{"compound": "SiO2 (amorphous, dried, strained and exposed Si, free OH: 1.4/nm²)", "system": "Si atom (bonded to 3 O and C) of intact adsorbed SiPh(OMe)3, adsorbed at an areal density of 0.69/nm²", "method": "r²SCAN ΔSCF on r²SCAN+rVV10 geometries", "remark": "its lab check passed, but had no case like this; one small patch, and a learned potential made the glass; the surface is metastable, as it has a lower form; at best metastable, as a reacted form is lower", "binding energy E_b of the silicon 2p3/2 level with respect to the vacuum level of the surface without adsorbates (calibrated to one measured line) [eV]": 108.58, "ΔBE(Si 2p3/2) vs. the substrate peak [eV]": -0.23, "initial-state component of the Si 2p3/2 binding energy shift with respect to the substrate line [eV]": 0.00, "core-hole screening contribution to the Si 2p3/2 BE shift relative to the substrate signal [eV]": -0.23}
{"compound": "β-Si3N4 (0001) surface without adsorbates", "system": "surface Si atom (bonded to 3 N, and to Cl of the adsorbate; 0.3 Å below the adsorbate-free surface's top heavy atom; one of 2 alike) beside intact adsorbed SiHCl3, adsorbed at an areal density of 0.67/nm²", "method": "r²SCAN ΔSCF on r²SCAN+rVV10 geometries", "remark": "its lab check passed, but had no case like this; the surface is metastable, as it has a lower form; at best metastable, as a reacted form is lower", "binding energy E_b of the silicon 2p3/2 level with respect to the vacuum level of the surface without adsorbates (calibrated to one measured line) [eV]": 107.07, "ΔBE(Si 2p3/2) vs. the substrate peak [eV]": 0.26, "initial-state component of the Si 2p3/2 binding energy shift with respect to the substrate line [eV]": 0.28, "core-hole screening contribution to the Si 2p3/2 BE shift relative to the substrate signal [eV]": -0.02}
{"compound": "2×1-reconstructed Si(100) slab with both atoms of every dimer singly Cl-terminated", "system": "surface Si atom (bonded to Cl and 2 Si, and to C of the adsorbate; 1.8 Å below the adsorbate-free surface's top heavy atom) beside reacted HCHO (inserted into a surface Si-Si bond), adsorbed at an areal density of 0.85/nm²", "method": "PBEsol ΔSCF on r²SCAN+rVV10 geometries", "remark": "other products may be lower", "binding energy E_b of the silicon 2p3/2 level with respect to the vacuum level of the surface without adsorbates (calibrated to one measured line) [eV]": 105.79, "ΔBE(Si 2p3/2) vs. the substrate peak [eV]": 0.78}
{"compound": "Ru(0001)-(2×2) with 0.25 ML of O in hcp sites", "system": "Si atom (bonded to H and 2 N, and to 2 Ru of the surface) of intact adsorbed SiH2(NEt2)2, adsorbed at an areal density of 0.57/nm²", "method": "RPBE ΔSCF on r²SCAN+rVV10 geometries", "remark": "its lab check passed, but had no case like this; partly dissociated, with a bond stretched by over 18%; at best metastable, as a reacted form is lower; a bond of the surface opens", "Si 2p3/2 core-level binding energy (CLBE, Fermi-level reference, aligned to one measured peak) [eV]": 100.60}
{"compound": "bare CoSi2(111), ending in a Si-Co-Si trilayer", "system": "surface Si atom (bonded to 4 Co, and to Hf of the adsorbate; 1.5 Å below the adsorbate-free surface's top heavy atom) beside intact adsorbed HfCp(NMe2)3, coverage 0.91 per nm²", "method": "PBEsol ΔSCF on r²SCAN+rVV10 geometries", "remark": "its lab check passed, but had no case like this; partly dissociated, with a bond stretched by over 18%", "Si 2p3/2 core-level binding energy (CLBE, Fermi-level reference, aligned to one measured peak) [eV]": 99.54, "ΔBE(Si 2p3/2) vs. the substrate peak [eV]": -0.04}
{"compound": "bare, unpassivated (001) surface of the C54 polymorph of TiSi2", "system": "surface Si atom (bonded to Si and 4 Ti, and to Hf of the adsorbate; level with the adsorbate-free surface's top heavy atom; one of 2 alike) beside intact adsorbed Hf(NEtMe)4, adsorbed at an areal density of 0.64/nm²", "method": "PBEsol ΔSCF on r²SCAN+rVV10 geometries", "remark": "its lab check passed, but had no case like this; the thin slab distorts; the surface is metastable, as it has a lower form", "Si 2p3/2 core-level binding energy (CLBE, Fermi-level reference, aligned to one measured peak) [eV]": 99.16, "ΔBE(Si 2p3/2) vs. the substrate peak [eV]": 0.00}
{"compound": "fluorinated monoclinic HfO2(001), with 7.6 bridging F per nm²", "system": "Si atom (bonded to 4 H) of intact adsorbed SiH4, coverage 0.95 per nm²", "method": "r²SCAN ΔSCF on r²SCAN+rVV10 geometries", "remark": "its lab check passed, but had no case like this; one of several forms of this termination; the surface is metastable, as it has a lower form", "binding energy E_b of the silicon 2p3/2 level with respect to the vacuum level of the surface without adsorbates (calibrated to one measured line) [eV]": 106.83}
{"compound": "Cl:Si0.5Ge0.5(100)-(2×1) with both atoms of every dimer singly Cl-terminated", "system": "surface Si atom (bonded to Cl, Si and 2 Ge, and to N of the adsorbate; 1.9 Å below the adsorbate-free surface's top heavy atom) beside intact adsorbed aniline, adsorbed at an areal density of 0.82/nm²", "method": "PBEsol ΔSCF on r²SCAN+rVV10 geometries", "remark": "one random arrangement of the alloy", "binding energy E_b of the silicon 2p3/2 level with respect to the vacuum level of the surface without adsorbates (calibrated to one measured line) [eV]": 106.49, "ΔBE(Si 2p3/2) vs. the substrate peak [eV]": 1.12}